Calculated properties

[PBEsol] spinel CoFe2O4, under an applied pressure of 1.5 GPa: largest local magnetic moment (spin contribution) = 2.187 μB
[SevenNet-l3i5 (machine-learned potential)] KHgNO3Cl2 (P63/mmc): volume per atom = 21.3 Å3/atom
[r2SCAN+SOC] Sc2MnGa (P4/mmm): density of states N(E) averaged over approximately EF ± 0.2 eV = 0.798 states/eV per atom, largest local magnetic moment (spin contribution) = 3.788 μB, maximum on-site orbital magnetic moment (absolute value) = 0.006 μB
[PET-OMAD-S (machine-learned potential)] LaPdGa (No. 187) (remark: doubtful: it relaxed to a cell whose proportions differ from the given one's by over 8%): lowest optical phonon frequency at Γ (imaginary shown as negative) = 88.32 cm^-1